Simulation summary

DFT-r2SCAN predicts that an In atom (bonded to 4 O; to 5 O without the defect; 2.75 Å from the defect) at two interstitial H from a split H2 (charge 0; as one H on metal and a hydroxyl; the metals nearest to either H are In at 1.8 Å, Ga at 2.6 Å, In at 2.7 Å, In at 2.7 Å and In at 2.8 Å) in amorphous In-Ga oxide (In:Ga = 2:1) (remark: not checked against measurements; a learned potential made the glass; with the core hole its sign may differ) has an initial-state In 1s binding-energy shift (relative to its element's mean in the defect-free film) of 0.68 eV and an initial-state In 1s binding-energy shift (relative to the same atom without the defect) of 0.64 eV.

RPBE-D3//r²SCAN+rVV10 gives aniline adsorbed on bare amorphous HfO2 (non-dissociative adsorption, θ = 0.84 nm⁻²) (remark: not checked against measurements; one small patch, and a learned potential made the glass) an adsorption energy (negative if bound) of -1.92 eV.

DFT-HSE06 predicts that Al on Si's site next to B on Si's site in 3C-SiC (F-43m) (in its lowest form at each charge) (remark: not checked against measurements) has a relaxation volume (charge -1, Fermi level at the valence band top) of -2.6 Å³, a relaxation volume (charge -1, Fermi level at the conduction band bottom) of -2.2 Å³, a slope of the formation energy with tensile biaxial strain in the (001) plane (charge -1, Fermi level at the valence band top, minimum over orientations) of 47 meV/%, a slope of the formation energy with tensile biaxial strain in the (001) plane (charge -1, Fermi level at the valence band top, maximum over orientations) of 56 meV/%, a slope of the formation energy with tensile strain under uniaxial stress along [110] (charge -1, Fermi level at the valence band top, minimum over orientations) of 9 meV/% and a slope of the formation energy with tensile strain under uniaxial stress along [110] (charge -1, Fermi level at the valence band top, maximum over orientations) of 50 meV/%.

ωB97X-D3(BJ) predicts that gaseous Cr(CO)4(PMe3)⁻ (doublet, anion of: tetracarbonyl(trimethylphosphine)chromium) has a largest C-Cr-P angle of 179 degrees.

PBEsol on r²SCAN geometries gives the Te recoil in antimony tritelluride (Sb2Te3) (quintuple-layer tetradymite, 6 bonded Sb, 140 atoms at 0 K with the r2SCAN+rVV10 lattice, PKA direction roughly 3° from [11-20], 45° from pointing at a bonded neighbour, its line passing 0.2 Å from the Te atom 4.3 Å ahead, a single 22.6 eV recoil event) (remark: not checked against measurements) a potential energy over the perfect crystal's (at the trajectory's highest frame) of 13.14 eV.

optB88-vdW//rev-vdW-DF2 gives AlHF2 adsorbed on Al-terminated Ni2Al3(10-11) (remark: the same calculation in rev-vdW-DF2 missed its lab check) an adsorption energy (negative if bound) of -2.43 eV and a formation energy (against Al(s), HF(g) and H2(g)) of -4.92 eV.

r²SCAN ΔSCF on HSE06 geometries predicts that an O atom (bonded to 4 Hf at 2.11 to 2.32 Å; 2.5 Å from the defect's centre; 2.5 Å into the monoclinic HfO2 from the interface) at an O vacancy (charge 0; 3.5 Å into the monoclinic HfO2 from the interface) in a stack of m-HfO2(001) on a-SiO2 (remark: atoms' shifts narrowly missed their lab check; one small model of the interface) has a core-level O 1s binding-energy shift (relative to the same atom without the defect) of 0.13 eV.

r²SCAN+rVV10 + spin-orbit coupling predicts that Si on S's site in free-standing monolayer GaS (remark: such values missed their lab check) has a transition level above valence band (+2/+1) of -0.69 eV, a transition level below conduction band (+2/+1) of 3.49 eV, a transition level relative to the vacuum level (+2/+1) of -7.18 eV, a transition level above valence band (+1/0) of 0.04 eV, a transition level below conduction band (+1/0) of 2.77 eV and a transition level relative to the vacuum level (+1/0) of -6.46 eV.

RPBE gives one Ag adatom on the Cu(110) surface biaxially compressed by 3% (remark: the same calculation in r2SCAN+rVV10 missed its lab check on metal adatoms) an adsorption energy from the free atom (negative if bound) of -2.055 eV.

r²SCAN+rVV10 predicts that the tetragonal (P42/nmc) phase of ZrO2 doped with Al on 12.5% of cation sites, with 3.12% of the O sites vacant for charge compensation (0% biaxial strain relative to the polar phase's (001) plane, lowest-energy orientation for this phase, one Zr28Al4O62 SQS cell) (remark: the tetragonal cell is distorted, and is tetragonal only on average) has a mean Born effective charge of Al of 3.18 e, a mean Born effective charge of Zr of 5.27 e and a mean Born effective charge of O of -2.58 e.

PBE0-D3(BJ)//ωB97X-D3(BJ) predicts that the gas-phase dissociative ionization e⁻ + BMe3(NHMe2) → BMe2(NHMe2)⁺ + CH3 + 2 e⁻ (remark: not checked against measurements) has a thermochemical threshold energy at 0 K of 8.24 eV.

DFT-r2SCAN gives an O atom (bonded to 3 Ga; 3.73 Å from the defect) at an O vacancy holding two H (charge +2; as one H on metal and a hydroxyl; the missing O was bonded to 3 Ga; nearest metals Ga at 1.6 Å, Ga at 2.6 Å, Ga at 3.0 Å, Ga at 3.3 Å and Ga at 3.3 Å) in amorphous ternary oxide containing gallium and zinc in a mole ratio of 5 to 1 (remark: such values missed their lab check; a learned potential made the glass) a quadrupole coupling C_Q of ¹⁷O of 6.92 MHz and a field-gradient asymmetry η of 0.14.

B3LYP-D4/C-PCM predicts that the second transition state in the aqueous oxidation of the Ga-P bond of Ga(OH)2(H2O)-PH2 (a cluster model of GaP) by H2O2 (3 further explicit waters, etchant at 1 mol/L, multistep oxidation; at this point: H transfer) has a Ga-P distance (bond to the leaving group) of 2.366 Å and a magnitude of the imaginary frequency of 1111 cm-1.

DFT-PBEsol predicts that the band of the Si-H stretch of SiH bonded to three Si (one mode per cell) beside the reacting site before the step SnH4(g) → SnH3* + H* (at two bonded surface atoms (bare Si and bare Si)) on otherwise hydrogen-covered silicon (110) face (cell area 1.3 nm²) has a mean length of the stretching bonds of 1.509 Å.

DFT-HSE06 predicts that Fe on Ga's site next to Sn on Ga's site in beta-Ga2O3 (C2/m) (charge +1, spin 5/2, on the Ga site with 6 O at a mean 2.00 Å and the Ga site with 6 O at a mean 2.00 Å, about C1 symmetry, nucleus: O with 2 Ga at 1.84 to 1.94 Å and 1 Fe at 1.96 Å, 1.96 Å from the atom with the most spin) has an isotropic ¹⁷O hyperfine coupling a of -13.1 MHz, an axial ¹⁷O hyperfine coupling b (A∥ = a + 2b) of -2.53 MHz, a quadrupole coupling eQVzz/h of ¹⁷O of 4.50 MHz, a field-gradient asymmetry η of 0.61, a net spin on the atom (in its Voronoi cell) of 0.137 electrons and a net s spin on the atom (in its PAW sphere) of 0.008 electrons.

DFT-PBEsol gives a 4-atom Zn cluster on monolayer 1T-HfS2 (unreacted with the surface) (remark: the same calculation in r2SCAN+rVV10 missed its lab check) an energy of the heaped or upright form less the flat-lying form of 0.35 eV.